rhombohedral Al₅As₂Sb₃ (space group R3̄m), uniaxially strained by -1% along [0001] / GGA-PBEsol / near-Fermi-level density of states (DOS, window half-width ≈ 0.2 eV) 0.389 states/eV per atom / E_strain 0.533 meV/atom / applied uniaxial stress (σ > 0 for tension) -0.762 GPa
orthorhombic Ga₂Al₃PAs₄ (space group Imm2) / r²SCAN / atomic volume 22.3 Å³/atom
monoclinic Sc₂In₂Al₃Sb₇ (space group Cm) / PET-OMat-S (machine-learned potential) (remark: doubtful: it relaxed to a cell whose proportions differ from the given one's by over 8%) / atomic volume 26.6 Å³/atom
trigonal Rb₂Ge₂PAs (space group P3m1) / r²SCAN / K_0 37 GPa
orthorhombic Sc₂BiSbO₈ (space group Cmmm) / r²SCAN / atomic volume 12.4 Å³/atom
bcc Ta, (111) in-plane biaxial strain of +0.5% / GGA-PBEsol / near-Fermi-level density of states (DOS, window half-width ≈ 0.2 eV) 1.341 states/eV per atom / average electron speed at the Fermi level 6.008 10⁵ m/s / E_strain 0.957 meV/atom / average in-plane stress (tensile positive) 1.511 GPa
Cu2ZnGeS4 (space group Ama2), -0.75% biaxial strain in the (100) plane / r²SCAN / atomic volume 18.7 Å³/atom
tetragonal Fe₄Al₃Ge (space group P4/mmm) / PBEsol+DMFT / largest long-lived d-shell local moment in the paramagnetic state 0.544 μB / maximum instantaneous local moment of a d shell 1.707 μB / mass enhancement m*/m 1.603